Q: What does rMGGAC give for O8 Ta2 W1 [#8]?
A: The density of states within about 0.4 eV of the Fermi level is 0.065 states/eV per atom.

Q: What does LDA give for Ru11 Si5 [#221]?
A: The density of states within about 0.4 eV of the Fermi level is 0.978 states/eV per atom and the largest spin moment on one atom is 0.000 μB.

Task: estimate the HSE12 result for VRhPd6 [P4/mmm] (remark: doubtful: the run may have ended in a false, metastable or unconverged electronic or spin state).
Answer: density of states within about 0.4 eV of the Fermi level 0.514 states/eV per atom and spin polarisation near the Fermi level -8.28 %

Q: What does LDA give for Hf3 Se7 Sn1 Te1 [#156] (remark: doubtful: the average over energy may be far from the value at the Fermi level itself, and can even change the other way)?
A: The density of states within about 0.4 eV of the Fermi level is 0.191 states/eV per atom.